First-principles data

GaSb (F-43m), in shear on (001) along [100], other stresses relaxed / DFT-PBEsol (remark: the same calculation in r2SCAN missed its lab check) / ideal shear strength (first peak of the true stress): 6.11 GPa
CeO2 (Fm-3m), fluorite-type structure, in shear on (001) along [100], other stresses relaxed / HSE06 on r2SCAN geometries (remark: the same calculation in r2SCAN missed its lab check; in r2SCAN an instability sets in before the peak) / ideal shear strength (estimated at r2SCAN's peak strain): 16.7 GPa
AlCTi2 (P63/mmc), MAX-phase structure, in shear on (0001) along [2-1-10], other stresses relaxed / DFT-r2SCAN (remark: this method missed its lab check) / ideal shear strength (first peak of the true stress): 11.3 GPa / ratio of the ideal strength to the shear modulus: 0.095